DFT results

La2ScInO6 in P4/mmm, No. 123 by MACE-MPA-0 (machine-learned potential) -> volume per atom 14 A^3/atom